Task: estimate the HSE06 result for rhombohedral BaNiPdSi in No. 160.
Answer: volume per atom 21.2 Å³/atom

Q: What does PBEsol give for monoclinic BrI2InPb in No. 8?
A: The volume per atom is 39.1 Å³/atom.

Task: estimate the HSE03 result for orthorhombic Gd2GeNi2Si5 in No. 38.
Answer: volume per atom 16.2 Å³/atom

Q: What does r²SCAN give for tetragonal Br4I2K2LiSc in No. 87 (biaxially strained by +1.5% in the (110) plane)?
A: The volume per atom is 32.7 Å³/atom.

Task: estimate the r²SCAN result for Zr3Ti3MgSe2 in P-62m.
Answer: volume per atom 18.4 Å³/atom

Task: estimate the r²SCAN result for tetragonal Cd4SSe2Te in No. 82.
Answer: volume per atom 29.4 Å³/atom

Q: What does r²SCAN give for monoclinic Br4HgInSnTl in No. 8?
A: The volume per atom is 33.4 Å³/atom.

Task: estimate the MS2 result for hexagonal GaGeLa in No. 191.
Answer: volume per atom 23.0 Å³/atom

Q: What does HSE06 give for orthorhombic Au3Sb2Sn in No. 69?
A: The volume per atom is 23.2 Å³/atom.

Task: estimate the PET-MAD-S 1.6 (machine-learned potential) result for rhombohedral AsIn7N2P4 in No. 160 (uniaxial [11-20] strain of -1.5%).
Answer: volume per atom 22.8 Å³/atom

Task: estimate the r²SCAN result for cubic AlNi2Ti in No. 225.
Answer: volume per atom 12.5 Å³/atom

Q: What does r2SCAN+D3(BJ) give for orthorhombic AgBaO2 in No. 63?
A: The volume per atom is 17.7 Å³/atom.